Computed values

DFT-r2SCAN predicts that Ti$_4$PTe$_5$ (C2/m) has a permittivity at 633 nm (ε1) of 2.8 and a permittivity at 633 nm (ε2) of 12.
DFT-r2SCAN predicts that Ni$_4$MgCa$_2$Ge$_3$ (P$\bar{4}$m2) has a permittivity at 633 nm (ε1) of -8.2 and a permittivity at 633 nm (ε2) of 14.
DFT-r2SCAN gives Ca3Al2Sn4 (C2/m) a permittivity at 633 nm (ε1) of 9.5 and a permittivity at 633 nm (ε2) of 22.
DFT-r2SCAN gives Cu2ZnSi (R-3m) a permittivity at 633 nm (ε1) of -24 and a permittivity at 633 nm (ε2) of 30.
DFT-r2SCAN predicts that SrPtAuGa2 (P4/nmm) has a permittivity at 633 nm (ε1) of -12 and a permittivity at 633 nm (ε2) of 16.
DFT-r2SCAN predicts that Pd$_9$NbSb$_2$ (P4/mmm) has a permittivity at 633 nm (ε1) of -1.2 and a permittivity at 633 nm (ε2) of 31.
DFT-r2SCAN gives Sc8Ru2Pt (Imm2) a permittivity at 633 nm (ε1) of 4.1 and a permittivity at 633 nm (ε2) of 20.
DFT-r2SCAN gives LiAg3Cl6 (Cmmm) a permittivity at 633 nm (ε1) of 1.1 and a permittivity at 633 nm (ε2) of 2.6.
r²SCAN+rVV10 predicts that telluronevskite (Bi$_3$TeSe$_2$) has a permittivity at 633 nm (ε1) of 26 and a permittivity at 633 nm (ε2) of 24.
DFT-r2SCAN gives Pd$_4$YGe (Pmma) a permittivity at 633 nm (ε1) of -3.0 and a permittivity at 633 nm (ε2) of 23.
DFT-r2SCAN gives Zn$_9$Mg$_2$Sr$_3$ (Immm) a permittivity at 633 nm (ε1) of -12 and a permittivity at 633 nm (ε2) of 20.
DFT-r2SCAN predicts that Ce1 H7 Ni4 Pd1 (F-43m, cubic) has a permittivity at 633 nm (ε1) of -4.3 and a permittivity at 633 nm (ε2) of 16.